First-principles data

Calculations on a free-standing 0.72 nm thick (10-10) film of Re in P63/mmc (6 atomic layers, both faces Re-terminated and cut 0.80 Å above the next layer, 300 K, current along [1-210]) with PBEsol on rescaled r2SCAN geometries (remark: not checked against measurements) yield a ballistic conductance per width (Fermi level shifted by -0.2 eV) of 14.4 G₀/nm, a ballistic conductance per width (Fermi level shifted by -0.1 eV) of 13.4 G₀/nm, a ballistic conductance per width (Fermi level shifted by +0.1 eV) of 12.0 G₀/nm and a ballistic conductance per width (Fermi level shifted by +0.2 eV) of 12.5 G₀/nm.
With RPBE//rev-vdW-DF2, we obtain for the reaction cyclo[CH2CH2CH2CH2CH2CH2CH2CH]* → cyclo[CH2CH2CH2CH2CH2CH2CHCH]* + H* on Pt(111) an activation barrier from the adsorbed reactant of 0.59 eV.